{"compound": "trigonal intermetallic HfTaNb", "space_group": "P3m1, #156", "system": "(112̄0) facet, thickness t = 4.7 Å", "method": "PET-OMAD-S (machine-learned potential)", "surface energy [J/m²]": 1.99}
{"compound": "monoclinic SnGe₇ (tin germanide)", "space_group": "C2/m, #12", "system": "Tl at the Sn position (TlSn), 1 out of 4", "method": "r2SCAN", "density of states within about 0.4 eV of the Fermi level [states/eV per atom]": 0.128}